DFT results

At the optB88-vdW//rev-vdW-DF2 level, atomic nitrogen bound to Ru(0001) in the presence of 1.9 preadsorbed Cp ligands per nm² (cell cross-section 1.59 nm^2) (remark: the same calculation in rev-vdW-DF2 missed its lab check on clean surfaces; the clean surface's cell may differ in width) shows a change in adsorption energy from the clean surface (positive if weaker) of 0.03 eV.

According to optB88-vdW//rev-vdW-DF2, PF3-precovered Rh(111) (3.0 PF3 per nm²) with adsorbed OOH (cell cross-section 1.01 nm^2) (remark: the same calculation in rev-vdW-DF2 missed its lab check on clean surfaces; an adsorbed state may be short-lived; a bond is so stretched that an adsorbate may be little more than its pieces; includes a transfer of charge that depends on the cell, and is probably overstated) has a change in adsorption energy from the clean surface (positive if weaker) of -0.04 eV.

According to rev-vdW-DF2, atomic hydrogen bound to Ir(111) in the presence of 1.2 preadsorbed Cp ligands per nm² (cell cross-section 1.61 nm^2) (remark: this method missed its lab check on clean surfaces; the clean surface's cell may differ in width) has a change in adsorption energy from the clean surface (positive if weaker) of 0.03 eV.

At the r2SCAN+rVV10//rev-vdW-DF2 level, Mo(N(CH3)2)4 adsorbed on Mo(321) precovered with 10.8 NH per nm² (cell cross-section 1.67 nm^2) (remark: the same calculation in rev-vdW-DF2 missed its lab check on clean surfaces; an adsorbed state may be short-lived; it binds differently on the clean surface) shows a change in adsorption energy from the clean surface (positive if weaker) of 3.96 eV.

At the RPBE//rev-vdW-DF2 level, AlI3 adsorbed on Al/Ni-terminated NiAl(110) precovered with 3.0 (EtCp) per nm² (cell cross-section 1.64 nm^2) (remark: the same calculation in rev-vdW-DF2 missed its lab check on clean surfaces; an adsorbed state may be short-lived; it may split as it lands; the clean surface's cell may differ in width; it binds differently on the clean surface) shows a change in adsorption energy from the clean surface (positive if weaker) of -0.03 eV.

According to rev-vdW-DF2, SiH3CH3 adsorbed at 2.4 (CH3)3CN nm⁻² precoverage on the Si-terminated tetragonal MoSi2(112) surface (cell cross-section 1.65 nm^2) (remark: this method missed its lab check on clean surfaces; the clean surface's cell may differ in width) has a change in adsorption energy from the clean surface (positive if weaker) of 0.01 eV.

According to optB88-vdW//rev-vdW-DF2, Si3H8 adsorbed on the CH2CHCH2-precovered (1.7 nm⁻²), Ni/Si-terminated NiSi(111) surface (cell cross-section 1.16 nm^2) (remark: the same calculation in rev-vdW-DF2 missed its lab check on clean surfaces; an adsorbed state may be short-lived) has a change in adsorption energy from the clean surface (positive if weaker) of -0.09 eV.